| Crystal | Symmetry | Method | Mean plasma frequency [eV] |
|---|---|---|---|
| Ti₄Os₅Al | P4/mmm | r²SCAN, from the Fermi surface | 4.33 |
| 1T-TiTe₂ | P3̄m1 | r²SCAN+D4, from the Fermi surface | 2.59 |
| AlB | R3m | r²SCAN, from the Fermi surface | 8.44 |
| NaHf₃S₆ | P3̄m1 | r²SCAN+rVV10, from the Fermi surface | 2.64 |
| MgZrSb | I4/mmm | r²SCAN, from the Fermi surface | 4.39 |
| Ti₃MoAl₂ | P3̄m1 | r²SCAN, from the Fermi surface | 1.62 |
| Ba₅Zn₆ | Cmmm | r²SCAN+rVV10, from the Fermi surface | 2.49 |
| Y₄Ir₃Ge | Pmm2 | r²SCAN, from the Fermi surface | 2.53 |
| Lu₂NiSn₂ | C2/m | r²SCAN+rVV10, from the Fermi surface | 2.91 |
| Ag₂CdZn | P4/mmm | r²SCAN, from the Fermi surface | 8.51 |
| NiIrB | Fdd2 | r²SCAN, from the Fermi surface | 2.85 |
| Rh3Sb | Pm-3m | r²SCAN, from the Fermi surface | 3.58 |